Calculated properties

Crystal  Symmetry  Method  Result  observed
MgCdSe2  I-42d  r²SCAN+rVV10  ρ 4.50 g/cc; decomposition energy (negative if stable) 13 meV per atom; cohesive energy per atom 3.22 eV/atom  -
Ba2Zn3Al  P-6m2, no. 187  DFT-r2SCAN  ρ 4.74 g/cc; decomposition energy (negative if stable) 60 meV per atom; cohesive energy per atom 2.21 eV/atom; DOS(E_F) 0.69 per eV per atom  -
AlSiTe  R-3m, no. 166  r²SCAN+rVV10  ρ 3.73 g/cc; decomposition energy (negative if stable) 0 meV per atom; cohesive energy per atom 3.98 eV/atom  -
Cs2Mg3SnP4  Cm, no. 8  r²SCAN+rVV10  ρ 3.50 g/cc; decomposition energy (negative if stable) 15 meV per atom; cohesive energy per atom 3.13 eV/atom  -
Hf2PbC  P63/mmc  r²SCAN+rVV10  ρ 13.48 g/cc; decomposition energy (negative if stable) -39 meV per atom; cohesive energy per atom 6.80 eV/atom; DOS(E_F) 0.37 per eV per atom  -
La4SbTe7  P-4m2  DFT-PBEsol  ρ 7.13 g/cc; decomposition energy (negative if stable) -6 meV per atom; DOS(E_F) 0.18 per eV per atom  -
CuFeO3  Cmmm, no. 65  r²SCAN+U  ρ 5.33 g/cc; decomposition energy (negative if stable) 63 meV per atom; DOS(E_F) 0.20 per eV per atom  -
Hg3BeSe4  P-43m  DFT-r2SCAN  ρ 7.44 g/cc; decomposition energy (negative if stable) 44 meV per atom; cohesive energy per atom 2.30 eV/atom  -
Ca3AgSn3  Imm2, no. 44  DFT-r2SCAN  ρ 4.74 g/cc; decomposition energy (negative if stable) 83 meV per atom; cohesive energy per atom 3.27 eV/atom; DOS(E_F) 0.43 per eV per atom  -
AgSbTe  Pnma, no. 62  r²SCAN+rVV10  ρ 6.06 g/cc; decomposition energy (negative if stable) 64 meV per atom; cohesive energy per atom 2.84 eV/atom; DOS(E_F) 0.08 per eV per atom  -
Sc3Cu4Si4  Immm  DFT-PBEsol  ρ 5.18 g/cc; decomposition energy (negative if stable) -35 meV per atom; DOS(E_F) 0.21 per eV per atom  -
zinc dioxide  Pa-3, no. 205  DFT-r2SCAN  ρ 5.59 g/cc; decomposition energy (negative if stable) 213 meV per atom; cohesive energy per atom 3.27 eV/atom  density 5.6 g/cm³ (cubic, X-ray density, Z = 4)
Cd2ZnS3  Cmc21, no. 36  DFT-r2SCAN  ρ 4.60 g/cc; decomposition energy (negative if stable) 4 meV per atom; cohesive energy per atom 2.94 eV/atom  -
La2CdIn5  P4/mmm, no. 123  r²SCAN+rVV10  ρ 7.59 g/cc; decomposition energy (negative if stable) 22 meV per atom; cohesive energy per atom 3.44 eV/atom; DOS(E_F) 0.48 per eV per atom  -
Li4Sc2O5  Cmmm, no. 65  DFT-r2SCAN  ρ 2.92 g/cc; decomposition energy (negative if stable) 29 meV per atom; cohesive energy per atom 5.46 eV/atom  -
Ba2ZnN2  I4/mmm, no. 139  DFT-r2SCAN  ρ 5.43 g/cc; decomposition energy (negative if stable) -51 meV per atom; cohesive energy per atom 3.63 eV/atom  -